Computed values

We ran rev-vdW-DF2 on the reaction Ru(cod)(CO)3(g) + 1/9 (CH3)3CNH2(g) → Ru(s) + 59/18 CH3CCH(g) + 3/2 CO2(g) + 1/9 HCN(g) (cod: 1,5-cyclooctadiene) (remark: this method missed its lab check, putting depositions too far uphill) and found that its reaction energy without zero-point or thermal corrections is 5.01 eV, its reaction free energy ΔG(T = 200 °C, p<sub>i</sub> = 1 bar for each gas) is 1.55 eV, its reaction free energy ΔG(T = 300 °C, p<sub>i</sub> = 1 bar for each gas) is 0.90 eV and its reaction free energy ΔG(T = 400 °C, p<sub>i</sub> = 1 bar for each gas) is 0.25 eV.

We ran rev-vdW-DF2//PBE0-D3(BJ) on the gas-phase reaction Al(CH3)2F → Al(CH3)2 + F (remark: not checked against measurements) and found that its Δ<sub>r</sub>H(298 K) is 674.9 kJ mol⁻¹.

We ran LAK on r2SCAN geometries on an In atom (bonded to 6 O; 3.69 Å from the defect) at an O vacancy holding two H (charge +2; as one H on metal and a hydroxyl; the missing O was bonded to 1 In, 1 Ga and 2 Zn; nearest metals Ga at 1.8 Å, Zn at 2.1 Å, In at 2.3 Å, Zn at 2.5 Å and Zn at 3.3 Å) in amorphous InGaZnO<sub>4</sub> cooled from the melt at 270 K/ps (remark: such values missed their lab check, which had only other elements; a learned potential made the glass) and found that its nuclear quadrupole interaction constant C_Q(¹¹⁵In) is 166 MHz.

When a surface Ti atom (bonded to 5 N, and to O of the adsorbate; 0.2 Å above the adsorbate-free surface's top heavy atom) beside the adsorbed product of the step MoO2Cl2 → MoO2Cl* + Cl* on bare TiN(100) surface (adsorbate coverage of 0.86 per nm²) is calculated with r2SCAN+rVV10 (remark: the product may have lower forms), the shortest Ti-N bond distance is 2.12 Å, the maximum bond distance r<sub>max</sub>(Ti–N) is 2.30 Å and the Ti–O(ads) bond length is 1.89 Å.

We ran PBEsol on rescaled r2SCAN geometries on an unsupported 0.64-nm-thick nanosheet with (110) faces, made of IrAl [#221] (slab of 3 atomic layers, ordered O adlayer (7.9 atoms/nm²) on the top surface, 300 K, transport along [001]) (remark: not checked against measurements) and found that its width-normalized ballistic conductance is 7.31 G₀/nm, its Sharvin conductance per unit area is 0.893 ×10¹⁵ S/m², its ballistic conductance per area normalized to the bulk value is 2.61, its σ/σ<sub>bulk</sub> (same constant τ) is 2.15 and its ballistic conductance relative to the clean film along the same crystal direction is 0.826.

We ran one-shot HSE06 on r2SCAN+rVV10 orbitals and geometries on a free-standing (111) film of 5 cation layers cut from polar orthorhombic (Pca21) Hf0.5Zr0.5O2 (polar axis c, Hf and Zr in alternate planes, with 1 NH3 taken up on each face per 45 Å² cell) (remark: this method missed its lab check; sensitive to the arrangement of H; the k-mesh can miss a band edge) and found that its IP (bulk VBM, P⁺ surface) is 6.05 eV and its ionization energy (IE) from the bulk VBM at the face with negative polarization charge is 7.59 eV.

We ran ωB97M-V//PBE0-D3(BJ) on the gas-phase reaction HfCl3(NHiPr) → HfCl3(NH2) + propene (remark: not checked against measurements) and found that its ΔH<sub>rxn</sub> at 298 K is 74.1 kJ mol⁻¹, its reaction Gibbs free energy at 298 K and 1 bar is 16 kJ mol⁻¹, its reaction Gibbs free energy at 500 K and 1 bar is -25 kJ mol⁻¹ and its reaction Gibbs free energy at 700 K and 1 bar is -67 kJ mol⁻¹.

We ran LDA + Kubo-Greenwood on PBEsol geometries on randomly located oxygen interstitial defects (O_i) in cobalt disilicide (CoSi<sub>2</sub>) [#225] (N<sub>defects</sub>/N<sub>sites</sub> = 2.9/100, static ions, directional average) (remark: not checked against measurements) and found that its residual resistivity ρ<sub>0</sub> is 28.0 μΩ-cm and its concentration-normalised residual resistivity of the defects is 9.7 μΩ cm per % of sites.